First-principles data

clean Ru(0001), reaction Ru(PhEt)(Et-chd) → Ru(PhEt)* + Et-chd* (Ru(PhEt)(Et-chd) = (1-ethyl-1,4-cyclohexadiene)(ethylbenzene)ruthenium) at a full inhibitor layer of aniline (bound by aniline → C6H6N* + ½ H2; 1.9 per nm²), less one molecule per cell,, at a gas pressure of 10 Pa, in a 1.57 nm² simulation cell by transition-state theory on rev-vdW-DF2//r2SCAN+rVV10 (remark: not checked against measurements; from a constrained structure, not a true saddle; with estimated vibrations) => activation energy of the reaction from the adsorbed state, from the local Arrhenius slope at 250 °C 1.87 eV, log10 of the rate constant from the adsorbed state in s⁻¹ at 250 °C -4.9, log kb (base 10, backward reaction, s⁻¹) at 250 °C -2.0, log10 of the one-way (forward) rate per site in s⁻¹ at 250 °C, with no reverse reaction -4.9
amorphous In-Zn oxide (In:Zn = 1:1), O atom (bonded to 3 In and 1 Zn; 3.16 Å from the defect) at interstitial H (charge -1; as H on metal; nearest metals In at 2.0 Å, In at 2.0 Å, Zn at 2.8 Å, In at 2.9 Å and In at 3.8 Å) by HSE06 on r2SCAN geometries (remark: such values missed their lab check; a learned potential made the glass; usually not the lowest form at this charge; the sign means little, as η is near 1) => nuclear quadrupole coupling constant C_Q of ¹⁷O -2.42 MHz
Ti(HBr)(NH)Br₂* formation from Ti(NH₂)Br₃* on N/Ti-terminated TiN(100) by harmonic transition-state theory on RPBE//rev-vdW-DF2 => lg(k_fwd/s⁻¹) at 200 °C -9.9, lg(k_fwd/s⁻¹) at 300 °C -5.5, lg(k_fwd/s⁻¹) at 400 °C -2.5, log10 of the reverse rate constant in s⁻¹ at 300 °C 12.1
CH3-terminated a-SiO₂ (a proxy for SiOCH, with Si-CH₃ and OH coverages of 2.8 and 1.4 nm⁻², respectively) holding the species formed in O-H* + MoF₆ → O-MoF₅* + HF, H2 adsorbed, 1.45 nm² surface unit cell by r2SCAN+rVV10 (remark: one patch of a glass that a learned potential made; the slab may have a lower form) => shortest H–O distance between the molecule and the surface (H in the molecule, O in the surface) 2.90 Å, adsorbate net charge from Bader analysis 0.00 e
cubic metallic silver (Ag) (Fm3̄m), kink in the step along [011] on the (100) surface, derived from the unreconstructed high-index (29 5̄ 3) face with one kink every 11.5 Å and 10.4 Å wide terraces by GGA-PBEsol => reduction in kink energy due to relaxation 29 meV, excess broken bonds per kink over a straight step (bond length ≤ 3.44 Å) 1
cubic elemental rhodium (Rh) (Fm3̄m), free-standing 1.21 nm thick (110) film, 9 atomic layers thick, top surface covered by an ordered oxygen overlayer at 9.8 atoms nm⁻² by r²SCAN (remark: magnetic here, unlike the bulk, perhaps spuriously) => optimized spacing between layers 1 and 2, counted from the top surface 1.353 Å, optimized spacing between layers 2 and 3, counted from the top surface 1.304 Å, optimized spacing between layers 3 and 4, counted from the top surface 1.383 Å
a free-standing (001) film of 2 cation layers cut from monoclinic (P21/c) Hf0.5Zr0.5O2, Hf and Zr in alternate planes, with 2 H2O taken up on each face per 27 Å² cell by r2SCAN+rVV10 (remark: the same calculation in HSE06 missed its lab check; sensitive to the arrangement of H; the k-mesh can miss a band edge) => depth of the bulk valence band maximum below the higher of the two surface vacuum levels 6.44 eV, bulk-referenced ionization potential on the side with the lower vacuum level 6.20 eV
gas-phase electron-impact dissociative ionization CCl₂ + e⁻ → Cl⁺ + CCl + 2e⁻ by B2GP-PLYP-D3(BJ)//ωB97X-D3(BJ) (remark: this method's mean absolute error is over its lab check's limit) => thermochemical threshold Eth(0 K) 16.09 eV
wurtzite indium mononitride, Ru incorporated on the In sublattice by HSE (remark: an unsure finite-size correction; this method missed its lab check on levels) => ZPL energy for electron capture by the +3 charge state 0.37 eV, Franck–Condon shift for electron capture at charge +3 0.31 eV, mean energy of the phonons coupled to electron capture by a center of charge +3 74 meV, lower-bound estimate of the Huang–Rhys parameter S for electron trapping in charge state +3 4.2, classical electron capture barrier for charge state +3 0.00 eV
In dissolved interstitially in low-k organosilicate glass (SiCOH) with two CH3 groups for every three Si, EF at midgap by DD-PBE0 on r2SCAN geometries (remark: not checked against measurements; the glass is a bond-switching model) => charge state with the lowest formation energy 1 e
gas-phase ion-pair formation e⁻ + TeEtF → TeF⁻ + C2H5⁺ + e⁻ by PBE0-D3(BJ)//ωB97X-D3(BJ) (remark: not checked against measurements) => thermochemical threshold Eth(0 K) 8.28 eV
dissociation of Al(N(CH₃)₂)F* into Al(N(CH₃)₂)* and F* on Al/Co-terminated CoAl(110) by RPBE//rev-vdW-DF2 (remark: this method puts whole depositions too far uphill) => reaction energy with each species adsorbed separately 0.65 eV
cubic germanium (Ge) (Fd3̄m), Al on Ge's site at the 90° Shockley partial, Burgers vector 1/6⟨112⟩, line along ⟨110⟩, glide plane (111), core structure: glide set, with the double-period reconstruction, one defect per 16.1 Å of line by HSE06 on r2SCAN geometries (remark: not checked against measurements; an electronic state is unsure) => lowest-formation-energy charge state in the dislocation core, EF at midgap -1 e, most stable charge state in the bulk with the Fermi level at mid-gap -1 e
gas-phase dissociation MeNH2 → CH2NH2 + H, parent molecule: methylamine by r2SCAN-D4//ωB97X-D3(BJ) (remark: not checked against measurements) => ΔE_diss(0 K) 3.70 eV
HBr/monoclinic HfO₂(1̄11) adsorption system, bare surface, coverage 0.76 per nm², reacted: split into Br (on Hf) and H (on O), 1 Br-H bond opened by ωB97M-V//r2SCAN+rVV10 (remark: not checked against measurements; other products may be lower) => energy of reactive adsorption from the gas phase, negative for exothermic adsorption -2.39 eV
Si–O scission in Si(OH)₂F-OH by HF(aq), associative attack at 1 molar etchant, with 3 more water molecules included explicitly by PBE0-D3(BJ)/SMD//B3LYP-D4 (remark: this method missed its lab check; the change with temperature is unreliable) => log₁₀(k_TST/s⁻¹) per bond (80 °C, [etchant] = 1 M) 5.5
β-Si3N4 (P63/m), C on N's site next to interstitial O, charge 0, spin 1/2, on the N site with 3 Si at a mean 1.74 Å, about Cs symmetry, nucleus: O with 1 C at 1.37 Å, part of the defect and with the most spin by HSE => ¹⁷O HFC principal value Aii (lowest in magnitude) 64.7 MHz, intermediate-magnitude principal value of the ¹⁷O hyperfine tensor 66.2 MHz, ¹⁷O A-tensor eigenvalue of largest magnitude -260 MHz, core-polarization contribution to the ¹⁷O isotropic hyperfine coupling constant 92.2 MHz
SiO₂ on biaxially strained Si₀.₇₅Ge₀.₂₅(001) (in-plane lattice constant of Si), Si dangling bond (backed by two Si and one Ge, a centre of the Pb family) near the interface, 0.9 Å into the Si0.75Ge0.25 from interface 1, total charge 0, reaction: Si• + NH3 → Si-NH2 + H by r2SCAN + transition-state theory with a kT/h prefactor (remark: one path at one site in one model; the bonds that change differ from those named; the released atom ends up bonded, not free; may include a change elsewhere in the stack; the products have a lower arrangement; not checked against measurements) => decadic logarithm of the ZPVE-corrected rate constant of the reverse reaction in s⁻¹ at 125 °C 7.0, decadic logarithm of the ZPVE-corrected rate constant of the reverse reaction in s⁻¹ at 400 °C 9.7
monoclinic (P21/c) ZrO2 with Y on 12.5% of the cation sites and Ta on 12.5% of the cation sites, stress-free, one quasi-random Zr24Y4Ta4O64 cell by r2SCAN+rVV10 => effective CN of O 3.3, d_mean(O), bond length 2.137 Å
Cl at the Σ9 (221)[1-10] symmetric tilt grain boundary in fcc Cu, one solute atom per 0.77 nm² by r²SCAN (remark: this method missed its lab check) => segregation energy at the most stable site, relative to a substitutional site in bulk Cu (negative = favorable segregation) -0.78 eV
gaseous ZnMe(NEtMe)⁻, doublet, anion of: (ethylmethylamido)(methyl)zinc by ωB97X-D3(BJ) (remark: the ion is at best metastable) => q_Hirshfeld(Zn) -0.02 e, methyl ligand Hirshfeld charge q(Me) -0.42 e, Hirshfeld partial charge on the ethylmethylamino group -0.56 e, spin population (Hirshfeld) of the zinc atom 0.74, spin population on the CH₃ ligand from Hirshfeld analysis 0.14, Hirshfeld spin population on the NEtMe ligand 0.12
hydroxylated monoclinic ZrO₂ (1̄11) surface with a bridging OH density of 4.5 nm⁻², reaction O-H* + Ru(tmm)(CO)3 → O-Ru(CO)3(tmm·H)* (Ru(tmm)(CO)3 = tricarbonyl(trimethylenemethane)ruthenium) at a full inhibitor layer of aniline (bound by aniline + OH* → C6H6N* + H2O; 2.3 per nm²), at a gas pressure of 10 Pa, in a 1.33 nm² simulation cell by transition-state theory on optB88-vdW//r2SCAN+rVV10 (remark: not checked against measurements; from a constrained structure, not a true saddle; the true top may be higher; with estimated vibrations) => log10 of the rate constant from the adsorbed state in s⁻¹ at 250 °C -3.7
gas-phase dissociative electron attachment e⁻ + Ir(C5Me5) → Ir⁻ + C5Me5 by B2GP-PLYP-D3(BJ)//ωB97X-D3(BJ) (remark: not checked against measurements; a ground state's spin is unsure) => thermochemical threshold Eth(0 K) 1.87 eV
rocksalt scandium monosulphide (Fm3̄m), cell and coordinates from the r²SCAN meta-GGA by LAK + Boltzmann transport with a constant mean free path (remark: the same calculation in r2SCAN missed its lab check) => nH(295 K) from the magnitude of the mean Hall coefficient 3.55 ×10²² cm⁻³, μ_Hall/ℓ (T = 295 K, MFP ℓ in nm) 2.04 cm² V⁻¹ s⁻¹
gas-phase negative ion formation via e⁻ + YH₃ → YH₂ + H⁻ by ωB97M-V//ωB97X-D3(BJ) (remark: not checked against measurements) => thermochemical threshold Eth(0 K) 2.35 eV
hexagonal gallium mononitride (GaN) (P6₃mc), Zr on Ga's site at the prismatic stacking fault on (11-20), 1/2[11̄01] shift, net charge +1 in units of the elementary charge by PBEsol on r2SCAN geometries (remark: not checked against measurements) => ΔE_seg (site adjacent to the fault plane, nearest position, negative = segregation favored) -0.118 eV
a-InGaZnO₄ (cooling rate 3 K/ps), O atom (bonded to 2 In, 1 Ga and 1 Zn at 1.90 to 2.27 Å) (the lower in coupling of 2 such), quenched, defect-free, sample ID 8 by r²SCAN (remark: such values missed their lab check; a learned potential made the glass) => nuclear quadrupole coupling constant C_Q of ¹⁷O -3.83 MHz, η (EFG) 0.29
CuAl2 (I4/mcm), Ta migration by the vacancy mechanism, on Al's site, paired with a vacancy of Al, rich limits set by the pure elements or spontaneous vacancies, ignoring other compounds by r²SCAN (remark: this method missed its lab check; diffusion in real samples may be far faster) => activation energy for diffusion including vacancy formation in the copper-rich limit 1.99 eV, activation energy for diffusion including vacancy formation in the aluminum-rich limit 2.23 eV
near-interface V_O in a Hf₀.₅Zr₀.₅O₂/SiO₂/Si(001) heterostructure, 0.9 Å into the amorphous SiO2 from interface 2, the first interface of SiO2 with Hf0.5Zr0.5O2, total charge +1, reaction: H in the O vacancy → the vacancy + H on a nearby anion by r²SCAN (remark: one path at one site in one model; only H's modes are counted, with one too many at the saddle; not checked against measurements) => zero-point energy of the transition state minus that of the reactant state, with hydrogen 0.041 eV, zero-point energy correction to the forward activation energy, with deuterium 0.029 eV, zero-point energy correction to the reverse barrier for hydrogen -0.027 eV, zero-point vibrational energy correction to the reverse activation barrier, deuterium isotope -0.019 eV, reaction-energy shift from zero-point motion for ¹H 0.068 eV, difference in zero-point energy between products and reactants, with deuterium 0.048 eV
O(2×1)/Mo(110) with threefold-hollow adsorption at θ_O = 0.5, F atom (bonded to W, and to Mo of the surface; one of 2 alike) of intact adsorbed WF6, θ = 0.89 nm⁻² by r2SCAN on r2SCAN+rVV10 geometries => ground-state Bader charge of F -0.69 e, final-state Bader charge of F, including the core-hole charge -0.04 e, change in adsorbate Bader electron population from the ground state to the core-hole state (overestimates electron transfer) 0.55, spread of initial-state F 1s binding-energy shifts over like sites (maximum minus minimum) 0.30 eV
amorphous In-Ga-Zn oxide (In:Ga:Zn = 3:1:2), O atom (bonded to 1 In, 1 Ga and 2 Zn; 2.79 Å from the defect) at interstitial H (charge +1; as a hydroxyl; nearest metals Zn at 2.3 Å, Zn at 2.3 Å, In at 2.6 Å, In at 2.9 Å and In at 3.0 Å) by r²SCAN (remark: such values missed their lab check; a learned potential made the glass) => nuclear quadrupole coupling constant C_Q of ¹⁷O -2.67 MHz, η (EFG) 0.87
fluorine-passivated wurtzite ZnO(101̄0) with 11.9 fluorine atoms per nm², reaction Zn(NH2)* + F* → Zn vacancy + ZnF(NH2)(g) at a top Zn atom (originally bonded to 4 F and 1 O), surface unit cell of 1.34 nm² by HSE06-D3(BJ)//r2SCAN+rVV10 (remark: not checked against measurements; the surface is metastable, as it has a lower form) => etch product desorption energy 3.10 eV